DFT-HSE06 predicts that Au2S [Pn-3m] (at 1.5 GPa) has a calculated direct gap E$_g$,dir of 2.841 eV. HSE06@PBE predicts that SnSiO$_4$ [Cmmm] has a calculated direct gap E$_g$,dir of 4.055 eV.